DFT results

- CdTeO4 in Pmn21: PBEsol computed smallest direct gap 1.132 eV
- Be<sub>8</sub>CoIrAl<sub>2</sub> in P-4m2: HSE06 (remark: doubtful: the k-points may have missed a band edge, or a crossing of bands) computed smallest direct gap 1.005 eV